Calculated properties

In the lab, ThSiO4 (P21/c) shows a density of 7.1 g/cm³ (huttonite).
Task: estimate the r2SCAN+rVV10 result for thorium silicate in P2_1/c.
Answer: density ρ 7.28 g cm⁻³, energy relative to competing phases -16 meV atom⁻¹ and atomisation energy per atom 7.43 eV/atom

Task: estimate the DFT (r2SCAN) result for uranyl bromide in Pnma.
Answer: net magnetic moment μ 0.0 μ_B/atom